a-In-Zn-O (cation ratio In:Zn = 2:1), In atom (bonded to 5 O at 2.12 to 2.18 Å), defect-free, quenched sample 7 by HSE06 on r²SCAN geometries (remark: such values missed their lab check, which had only other elements; a learned potential made the glass) -> quadrupole coupling C_Q of ¹¹⁵In 305 MHz
Nb-for-Hf substitution in the TiN(001)/a-HfO$_{2}$/TiN(001) stack, 2.1 Å from the electrode's outer plane at interface 1, at a site bonded to 1 N + 5 O, 8.6×10¹³ per cm² by DFT-PBEsol (remark: one site in one model; not checked against measurements) -> formation energy at the electrode's Fermi level (against bcc Nb and hcp Hf) 2.45 eV
product complex of the gas-phase abstraction Cu(iPr-amd) + O → Cu(CH3CH(CH2)NC(CH3)NCH(CH3)CH3) + OH, triplet; iPr-amd: N,N'-diisopropylacetamidinate by PBE0-D3(BJ)//ωB97X-D3(BJ) (remark: not checked against measurements) -> enthalpy at 298 K relative to the separated reactants -302.0 kJ/mol
amorphous In-Ga oxide (In:Ga = 3:1), O atom (bonded to 3 In and 1 Ga at 1.85 to 2.26 Å), defect-free, quenched sample 8 by DFT (r2SCAN) (remark: such values missed their lab check; a learned potential made the glass) -> quadrupole coupling C_Q of ¹⁷O -2.98 MHz, field-gradient asymmetry η 0.47
ZnTe (F-43m) with N on 3.12% of the Te sites (5.6×10²⁰ cm⁻³), periodic array of neutral dopants, at the undoped r2SCAN+rVV10 lattice, no spin-orbit coupling by LAK on r²SCAN geometries (remark: not checked against measurements) -> dopant scattering potential for holes (rms matrix element times cell volume, between states 0.52 Å⁻¹ apart and 0.21 eV from the band edge) 67 eV Å³
gaseous B2Cl4, name: diboron tetrachloride by G0W0@ωB97X-D3(BJ)//ωB97X-D3(BJ) -> binding energy of occupied level 1 (counted from the highest, with levels of like energy grouped) 11.0 eV, binding energy of occupied level 2 (counted from the highest, with levels of like energy grouped) 12.2 eV, binding energy of occupied level 3 (counted from the highest, with levels of like energy grouped) 12.5 eV, binding energy of occupied level 4 (counted from the highest, with levels of like energy grouped) 13.1 eV, binding energy of occupied level 5 (counted from the highest, with levels of like energy grouped) 13.7 eV, binding energy of occupied level 6 (counted from the highest, with levels of like energy grouped) 15.1 eV
rutile SnO2 (P42/mnm), F on O's site next to In on Sn's site, charge +1, spin 1/2, about Cs symmetry, nucleus: Sn with 6 O at 2.01 to 2.18 Å, 2.18 Å from the atom with the most spin by hybrid DFT (HSE06) -> net spin on the atom (in its Voronoi cell) -0.006 electrons, net s spin on the atom (in its PAW sphere) -0.003 electrons, net p spin on the atom (in its PAW sphere) -0.006 electrons, net d spin on the atom (in its PAW sphere) -0.003 electrons, net f spin on the atom (in its PAW sphere) 0.001 electrons
F-containing O vacancy near the interface of Al$_{2}$O$_{3}$ on an As-terminated GaAs(001) surface, 1.8 Å into the amorphous Al2O3 from interface 1, the upper As-terminated (001) face of GaAs against Al2O3 by hybrid DFT (HSE06) (remark: one site in one model; the glass itself may hold the carrier; includes a wider rearrangement of the stack; its depth differs with its charge; this method missed its lab check) -> transition level above valence band of GaAs (+1/-1) 0.55 eV
entrance-channel complex of the gas-phase Ir(OH)$_{3}$F$_{3}$ + H$_{2}$O → Ir(OH)$_{4}$F$_{2}$ + HF protolysis, quartet by ωB97X-D3(BJ) -> H-F distance (bond that the reaction forms) 1.96 Å, H-F Mayer bond order (bond that the reaction forms) 0.03
Hf–O bond cleavage in Hf(OH)$_{2}$F-OHf(OH)$_{3}$ (a cluster model of HfO$_{2}$) by H$_{3}$PO$_{4}$ in aqueous solution, 3 further explicit waters, etchant at 1 mol/L, a path on which the metal first binds the new group by ωB97M-V/SMD//B3LYP-D4 (remark: this method missed its lab check; includes the metal's uptake of water; the metal may hold too few waters; forms with a further bridge, which can be much lower, were left out) -> electronic energy of the product complex relative to the separated reactants -207.8 kJ/mol
a-Ga-Zn-O (cation ratio Ga:Zn = 2:1), Ga atom (bonded to 4 O at 1.79 to 1.88 Å) (the lower in coupling of 2 such), defect-free, quenched sample 4 by HSE06 on r²SCAN geometries (remark: such values missed their lab check; a learned potential made the glass) -> quadrupole coupling C_Q of ⁷¹Ga -20.9 MHz
partially F-terminated AlN(0001) (three F to every four top Al atoms), F atom (bonded to W; F-W 1.80 Å; one of 3 alike) of intact adsorbed WF6, coverage 1.00 per nm² by PBEsol ΔSCF on r²SCAN+rVV10 geometries (remark: its lab check passed, but had no case like this; the slab has an unscreened polarization field; the slab's own field lowers the top's lines by roughly 0.55 eV against the substrate's; a bond of the surface opens; less sure, as electrons probably drifted into a level that the hole pulls down) -> core-level F 1s binding energy (from the vacuum level of the adsorbate-free surface, calibrated to one measured line) 693.21 eV
N vacancy in the interfacial region of pseudomorphic Al$_{0.25}$Ga$_{0.75}$N on GaN(0001), 6.0 Å into the Al0.25Ga0.75N from interface 1, the Ga face, (0001), of GaN against Al0.25Ga0.75N, total charge +1, reaction: the N vacancy + H2 → 2 H on its cations by r²SCAN + harmonic transition-state theory (remark: one path at one site in one model; the H2 is bound to the site; only H's modes are counted; no tunnelling; not checked against measurements) -> kinetic isotope effect on the reverse rate, hydrogen over deuterium (at 125 °C) 1.8, kinetic isotope effect on the reverse rate, hydrogen over deuterium (at 400 °C) 1.5
anatase TiO2 with 1 Mg for Ti and 1 W for Ti in 16 formula units, lowest arrangement found, stress-free by r²SCAN+rVV10 (remark: this method missed its lab check; these methods wrongly put other TiO2 phases below rutile) -> energy relative to the rutile phase 29.2 meV per formula unit
bond scission in adsorbed CH$_{3}$Br yielding CH$_{3}$* + Br* on the Si/Ti-terminated (131) plane of the C54 polymorph of TiSi$_{2}$ (Miller indices for a < b < c) by harmonic transition-state theory on r²SCAN+rVV10//rev-vdW-DF2 (remark: the same calculation in rev-vdW-DF2 missed its lab check on barriers) -> log10 of the forward rate constant in s⁻¹ (200 °C) 7.8, log10 of the forward rate constant in s⁻¹ (300 °C) 8.6, log10 of the forward rate constant in s⁻¹ (400 °C) 9.3, log10 of the backward rate constant in s⁻¹ (300 °C, per site at unit coverages) -7.3, log10 of the reaction probability per collision from the gas (300 °C) 0.0
Si(111), with one OH on each top Si atom, band of the Hf-Cl stretch of Cl bonded to Hf (mixed with the motion of the slab's own bonds; 2 modes per cell) at the reacting site after the step O-H* + HfCl4 → O-HfCl3* + HCl, 1.2 nm² cell by r²SCAN+rVV10 (remark: an idealized termination; the product may have lower forms; less sure, as it couples to atoms that were held) -> harmonic wavenumber of the band's lowest mode 341 cm-1, harmonic wavenumber of the band's highest mode 373 cm-1, harmonic wavenumber (as seen by a field normal to the surface) 368 cm-1, harmonic wavenumber (as seen by a field parallel to the surface) 357 cm-1
Al$_{7}$BN$_{8}$ (Cm, no. 8), Pd-on-Al substitution, an ordered alloy, on the 4b site with 4 N neighbours at a mean 1.90 Å by DD-RSH-CAM -> distance from the Pd atom to its nearest neighbour, N (charge -3) 2.08 Å, displacement of the Pd atom from the lattice site (charge -3) 0.63 Å
α-AlF3(11-20), reaction Al* + 3 F* + 2 SiI4(g) → Al vacancy + AlFI2(g) + 2 SiFI3(g) at a top Al atom (originally bonded to 5 F), 1.39 nm² cell by ωB97M-V//r²SCAN+rVV10 (remark: r2SCAN+rVV10 missed its lab check on which materials etch) -> overall reaction energy per atom removed 3.56 eV
BH$_{2}$OC(CF$_{3}$)(CHC(CF$_{3}$)(O))(ads) → BHOC(CF$_{3}$)(CHC(CF$_{3}$)(O))(ads) + H(ads) on Rh(100) by RPBE//rev-vdW-DF2 (remark: not checked against measurements; a lower, chelated state may have been missed) -> reaction energy (each species adsorbed separately) -0.44 eV
the first transition state in the aqueous cleavage of the Si-N bond of Si(NH2)2(OH)-N(SiH3)2 (a cluster model of silicon nitride) by F⁻ with NH4⁺, 3 further explicit waters, etchant at 1 mol/L, its parts already together, associative path; at this point: Si-F forms by ωB97M-V/SMD//B3LYP-D4 -> Si-N Wiberg bond order (bond to the leaving group) 0.78, intrinsic atomic orbital charge on the central Si 1.79 e, intrinsic atomic orbital charge on the leaving N -1.32 e, Si-F Wiberg bond order (forming bond) 0.13
substitutional Y on the W site in amorphous Ni$_{55}$W$_{45}$, mean over sites by RPBE on r²SCAN geometries (remark: not checked against measurements; a learned potential made the glass; only 1 site gave a value; sites were chosen for an easy hop of the host's atom) -> binding energy to a neighbouring W vacancy (positive if they attract) 0.83 eV
beta-Ga$_{2}$O$_{3}$ (C2/m, no. 12), Li-on-Ga substitution, charge +1, spin 3/2, on the Ga site with 4 O at a mean 1.84 Å, about Cs symmetry, nucleus: O with 1 Li at 1.93 Å and 2 Ga at 2.03 Å, with the most spin by hybrid DFT (HSE06) (remark: the ground state is unsure) -> principal ¹⁷O hyperfine value (smallest in size) 28.2 MHz, principal ¹⁷O hyperfine value (middle in size) 28.3 MHz, principal ¹⁷O hyperfine value (largest in size) -106 MHz, core-polarization part of the isotropic ¹⁷O hyperfine coupling 38.7 MHz
free-standing HfO$_{2}$ slab (parent phase: non-polar orthorhombic Pbcn, orientation: (010), cation layers: 6), indexed on a 4.9 × 5.7 × 5.2 Å cell, with 2 H2O taken up on each face per 25 Å² cell by HSE06 on r²SCAN+rVV10 geometries (remark: not checked against measurements; it may have no barrier to the lower form; only metastable) -> energy relative to the bulk monoclinic (P21/c) phase and free H2O at 0 K 56.4 meV per cation
Ru(0001) (clean surface), ordered monolayer of the carboxylic acid C12H22O2 (R-COOH → RCOO* + ½ H2, R = undec-10-enyl), 4.54 molecules per nm², 2 per cell by rev-vdW-DF2 (remark: this kind of calculation missed its lab check; such changes were mostly too negative) -> change in work function on coating -1.44 eV
2H-stacked MoSe$_{2}$ (P63/mmc) in which tellurium substitutes for 1% of the selenium atoms (impurity density 3.2×10²⁰ cm⁻³), bulk layered crystal, periodic array of neutral dopants, at the undoped r2SCAN+rVV10 lattice, no spin-orbit coupling by TASK on r²SCAN+rVV10 geometries (remark: not checked against measurements) -> shift of the valence band edge on doping (aligned at the host's cores) 0.001 eV, spectral weight kept by the valence band edge 100 %, share of the valence band edge on Te 0.3 %, shift of the conduction band edge on doping (aligned at the host's cores) -0.007 eV, spectral weight kept by the conduction band edge 99 %, share of the conduction band edge on Te 0.5 %
zinc-blende GaAs (F$\bar{4}$3m, no. 216), N-on-As substitution complexed with a Ga-on-As antisite, charge 0, Cs symmetry, atom: the defect's N, with 4 Ga as neighbours by DFT (r2SCAN) (remark: the ground state's spin is unsure; a nearby empty level may soften the modes too much; another spin is lower in r2SCAN) -> single-atom (Einstein) wavenumber (stiffest axis, with all other atoms held) 465 cm-1, single-atom (Einstein) wavenumber (middle axis, with all other atoms held) 441 cm-1, single-atom (Einstein) wavenumber (softest axis, with all other atoms held) 438 cm-1
reaction Ir(MeCp)(chd)* → Ir(chd)* + (MeCp)* on Ir(211) precovered with 7.7 O per nm², 1.82 nm² cell, chd: 1,3-cyclohexadiene by harmonic transition-state theory on optB88-vdW//rev-vdW-DF2 (remark: the same calculation in rev-vdW-DF2 missed its lab check on clean surfaces' barriers; an adsorbate's ring lies on the surface, and has nearly left its metal; an adsorbed state may be short-lived; may be too fast, as any rise to the separated fragments isn't counted) -> log10 of the forward rate constant in s⁻¹ (200 °C) 12.2, log10 of the forward rate constant in s⁻¹ (300 °C) 12.3, log10 of the forward rate constant in s⁻¹ (400 °C) 12.3
a-Ga-Zn-O (cation ratio Ga:Zn = 1:5), O atom (bonded to 1 Ga and 2 Zn; 3.50 Å from the defect) at an O vacancy (charge +2; the missing O was bonded to 2 Ga and 1 Zn; nearest metals Ga at 2.1 Å, Zn at 2.6 Å, Zn at 3.0 Å, Ga at 3.3 Å and Zn at 3.4 Å) by HSE06 on r²SCAN geometries (remark: such values missed their lab check; a learned potential made the glass) -> quadrupole coupling C_Q of ¹⁷O 5.68 MHz
Hf$_{0.5}$Zr$_{0.5}$O$_{2}$ (polar orthorhombic, No. 29) doped with La and W on 12.5% and 6.25% of the cation sites respectively, stress-free, one quasi-random Hf13Zr13La4W2O64 cell, lowest unconstrained path found for polarization reversal in 32 formula units by HSE06 on r²SCAN+rVV10 geometries -> calculated band gap (at the transition state) 4.0 eV
diffusion of the pair of substitutional Si and a vacancy on Al sites in bulk CsCl-type IrAl by DFT (r2SCAN) (remark: not checked against measurements) -> migration barrier 2.63 eV
zinc-blende SiGe (F-43m), Zn on Si's site, an ordered alloy, charge -1, spin 1/2, about Cs symmetry, nucleus: Zn with 4 Ge at 2.38 to 2.50 Å, part of the defect, 2.5 Å from the atom with the most spin by r²SCAN on HSE06 geometries (remark: probably depends on the cell's size; the isotropic part lacks core polarization) -> isotropic ⁶⁷Zn hyperfine coupling a -9.07 MHz, axial ⁶⁷Zn hyperfine coupling b (A∥ = a + 2b) 6.57 MHz
Bi$_{3}$SbTe$_{6}$ (R$\bar{3}$m, no. 166), Br-on-Te substitution, an ordered alloy, on the 3a site with 6 Bi neighbours at a mean 3.26 Å by DD-RSH-CAM + a hydrogenic model with r²SCAN's band mass (remark: spin-orbit coupling matters here, and is left out; this method missed its lab check) -> transition level above valence band (+1/0) 0.56 eV, transition level below conduction band (+1/0) 0.00 eV